First-principles data

When IrCoAl₂ (space group P4/mmm, No. 123) ((001) plane strained biaxially by +3%) is calculated with WC, the magnetization M is 0.08 μB/atom. When L12 TiIr3 (space group Pm-3m) is calculated with MS-B86bl, the mean density of states in a window of roughly ±0.2 eV centred on EF is 0.661 states/eV per atom and the average Fermi velocity is 4.836 10⁵ m/s. When BiSbTe₂Se₂ (space group Cm, No. 8) (under an applied pressure of 1.5 GPa) is calculated with PBEsol (remark: doubtful: the cells may differ in a second way, such as a distortion that only some of them made, so their differences needn't come from the stated change), the mean atomic volume is 27.8 Å³ per atom. When BaAl2PbO6 (space group R-3) is calculated with B1WC, the calculated band gap is 4.15 eV. We ran HSE06 on ScB₄N₅ (space group I-4, No. 82) and found that its formation enthalpy is -1.04 eV/atom. When Ge₅Si₁₀C (space group P3m1, No. 156) ((0001) plane strained biaxially by -1%) is calculated with PBEsol, the calculated band gap is 0.00 eV. When C22H19NOSe (space group P1) (at 2 GPa) is calculated with r2SCAN+D3(BJ) (remark: without LO-TO splitting), the ω_max(Γ) is 3228 1/cm. We ran PBEsol on BC₂V₆ (space group R-3, No. 148) ((0001) plane strained biaxially by -1%) and found that its mean atomic volume is 10.7 Å³ per atom. We ran PBEsol on Cs2GeClBr3 (space group Immm) (-2% biaxial strain in the (001) plane) and found that its mean atomic volume is 35.0 Å³ per atom. When ordered SnSe₀.₅Te₀.₅ (space group Pmn2₁, No. 31) is calculated with GW (G0W0@HSE06), the calculated minimum direct energy gap is 1.175 eV. When B20 cobalt monosilicide (space group P2₁3, No. 198) (uniaxial strain ε = +1% along [111]) is calculated with PBEsol, the E(ε) − E(0) is 1.069 meV atom⁻¹ and the σ (uniaxial, tension positive) is 3.229 GPa. We ran HSEsol on LiFeHfTiO₆ (space group R3, No. 146) and found that its magnetization M is 0.50 μB/atom. When NaLi3O4 (space group P-1) (P-1 order with 56% unlike pairs) is calculated with SevenNet-0+D3(BJ) (machine-learned potential) (remark: doubtful: a label or description may not fit the structure that was computed), the formation enthalpy is -1.39 eV/atom. When α-trizinc diphosphide (space group P4₂/nmc, No. 137) ((001) plane strained biaxially by -2%) is calculated with HSE06, the perpendicular strain ε⊥ along the (001) normal is 1.897 %. We ran HSE06 on InSbP₂O₈ (space group C2/m, No. 12) and found that its strong-absorption onset (α = 10 μm⁻¹) is 5.514 eV, its reflectance at 589 nm is 6.753 %, its n(589 nm) is 1.702, its absorption index k at 589 nm is 0.000, its n(193 nm) is 2.080 and its absorption index k at 193 nm is 0.645. When Sc₂HfNiCu₂Al₃ (space group Amm2, No. 38) is calculated with vdW-DF3-opt2, the mean density of states in a window of roughly ±0.4 eV centred on EF is 0.539 states/eV per atom.